Computed values

ensemble Monte Carlo (on r2SCAN's valleys corrected by HSE06, with an input set by hand) gives beta-silicon nitride (bands: hse06, direction: fastest, kelvin: 600, field: 100, length: 50, height: 1.4) (remark: with an input chosen by hand) a transient electron drift velocity averaged over the initial 50 nm at 100 kV/cm and 600 K of 0.73 10⁷ cm/s and a Monte Carlo electron mobility along the field at 600 K of 90 cm² V⁻¹ s⁻¹.

ensemble Monte Carlo (on r2SCAN's valleys corrected by HSE06) gives ZnBe4O5 (P2_1) (bands: hse06, direction: fastest, kelvin: 600, field: 100, length: 50) a transient electron drift velocity averaged over the initial 50 nm at 100 kV/cm and 600 K of 0.36 10⁷ cm/s and a Monte Carlo electron mobility along the field at 600 K of 40 cm² V⁻¹ s⁻¹.

ensemble Monte Carlo (on r2SCAN's valleys corrected by HSE06) predicts that MgZn4O5 (P3m1) has a transient electron drift velocity averaged over the initial 50 nm at 100 kV/cm and 600 K of 0.59 10⁷ cm/s and an electron drift velocity v_d (E = 100 kV/cm, T = 600 K) of 0.63 10⁷ cm/s.